Crystal; Space group; Functional; Remark; Result
B1 O1 S1; P1; r2SCAN+rVV10 shifted to the HSE06 gap; -; "refractive index at 589 nm (at 48° from c) 1.72; refractive index at 589 nm (at 55° from c) 2.01; refractive index at 589 nm (along a) 2.58"
NaTl2In3Cl6; C2/m; r2SCAN with spin–orbit coupling; -; "valence spin splitting 0.00 meV; valence spin splitting coefficient α 0.00 eV Å; conduction spin splitting 0.00 meV; conduction spin splitting coefficient α 0.00 eV Å"
CsSrHF2; P4/mmm; r2SCAN meta-GGA; -; formation energy -2.6 eV per atom
Au8 Ba1 Sn3 Sr2; C2/m; r2SCAN meta-GGA; -; volume 24 Å³ per atom
K4 O4 Ru1; I4/m; r2SCAN meta-GGA; -; "shear modulus 16.1 GPa; Young's modulus 41.9 GPa; Poisson ratio 0.30; density 3.28 g/cm³; hydrostatic bulk modulus 34.0 GPa; universal anisotropy index 1.5"
CdPd(CN)6; Fm-3m; r2SCAN meta-GGA; -; distance to the next valence band 0.00 eV
Ga3 Ru2 Y3; Cmcm; r2SCAN meta-GGA; -; "unscreened plasma energy of free electrons 2.26 eV; least unscreened plasma energy over polarisations 2.05 eV; lowest plasmon 14.59 eV; plasmonic quality −ε1/ε2 at 633 nm 0.09; sunlight absorbed by an opaque piece 45 %; daylight through a 10 nm film 26 %"
La2 Ni4 Sn3 Zn1; P-4m2; r2SCAN meta-GGA; -; states at the Fermi level 0.67 per eV per atom
Au4 Ca1 Mg1 Sn2; R-3m; r2SCAN meta-GGA; -; "states at the Fermi level per eV per atom of its element (Ca 3d) 0.35; states at the Fermi level per eV per atom of its element (Au 5d) 0.065; states at the Fermi level per eV per atom of its element (Sn 5s) 0.047; states at the Fermi level per eV per atom of its element (Sn 5p) 0.47"
Al1 Br5 Cs2 Hg1; I4mm; r2SCAN+rVV10; -; "field gradient Vzz (Cs) 2.76 ×10²¹ V/m²; field gradient's asymmetry (Cs) 0.29; quadrupole coupling size (Cs) 0.229 MHz; highest NQR line (Cs) 0.049 MHz; field gradient Vzz (Al) 0.96 ×10²¹ V/m²; field gradient's asymmetry (Al) 0.00"
Ni2 Ti1 Zr1; R-3m; r2SCAN meta-GGA; -; "unscreened plasma energy of free electrons 2.89 eV; least unscreened plasma energy over polarisations 2.69 eV; lowest plasmon 15.11 eV; sunlight absorbed by an opaque piece 44 %; daylight through a 10 nm film 22 %; width of hyperbolic range 0.00 eV"
Al2 Cr1 Ni1; P4/mmm; r2SCAN meta-GGA; -; "field gradient Vzz (Cr) 2.16 ×10²¹ V/m²; field gradient's asymmetry (Cr) 0.00; quadrupole coupling size (Cr) 7.83 MHz; highest NQR line (Cr) 3.92 MHz; field gradient Vzz (Ni) 2.78 ×10²¹ V/m²; field gradient's asymmetry (Ni) 0.00"
F8 Pb2 Re1; P-1; HSE06 hybrid DFT; -; theoretical least direct gap 4.01 eV
Mg6 Y1 Zr1; P4/mmm; r2SCAN meta-GGA; -; "plasma frequency 2.97 eV; rms Fermi velocity 5.68 ×10⁵ m/s; resistivity times mean free path 33.7 ×10⁻¹⁶ Ω m²; lowest plasma frequency 2.94 eV; highest plasma frequency 3.05 eV; resistivity times mean free path along best axis 33.1 ×10⁻¹⁶ Ω m²"
Au1 F6 Rh1; C2/m; HSE06 hybrid DFT; -; theoretical band gap 0.9 eV
Ba2 Si6 Sr1; P6/mmm; r2SCAN meta-GGA; -; "mean Bader basin volume (Ba) 27.0 Å³; mean Bader basin volume (Sr) 20.7 Å³; mean Bader basin volume (Si) 24.1 Å³"
Ba3 In2 O6 Y1; P-3m1; r2SCAN meta-GGA; -; magnetic moment 0.0 μB per atom
As4 Hf2 Ni1 Pd3 Ti1; Pm; r2SCAN meta-GGA; -; "electrons per atom (filled shells, Pd 4d) 9.2; band centre from the Fermi level (filled shells, Pd 4d) -3.84 eV; electrons per atom (filled shells, As 4s) 1.6; band centre from the Fermi level (filled shells, As 4s) -12.13 eV; electrons per atom (filled shells, As 4p) 3.8; band centre from the Fermi level (filled shells, As 4p) -4.26 eV"
Fe3 Hf1 Ti2; P4/mmm; r2SCAN meta-GGA; -; magnetic moment 0.0 μB per atom
Co1 H6 Mg1 Na1; F-43m; HSE06 hybrid DFT; -; "theoretical least direct gap 4.66 eV; theoretical band gap with spin-orbit coupling 4.41 eV"
Zr5Bi3S; P63/mcm; r2SCAN meta-GGA; metallic, and in good metals electrons carry most of the heat; "bulk over shear modulus 2.23; longitudinal sound speed 4.35 km/s; transverse sound speed 2.31 km/s; mean sound speed 2.58 km/s; Debye temperature 273 K; minimum lattice thermal conductivity 0.63 W/(m K)"
Br6 Cs2 Pu1; Fm-3m; HSE06 hybrid DFT; -; theoretical band gap 2.4 eV
Al1 La8; I4/mmm; r2SCAN meta-GGA; -; "nearest neighbours (La–Al) 3.41 Å; nearest neighbours (La–La) 3.49 Å"
B4 Pr1 Ru4; I4₁/acd; r2SCAN meta-GGA; -; "interband ε2 (0.5 eV) 40; interband ε2 (0.75 eV) 25; interband ε2 (1 eV) 28; interband ε2 (1.25 eV) 35; interband ε2 (1.5 eV) 33; interband ε2 (2 eV) 29"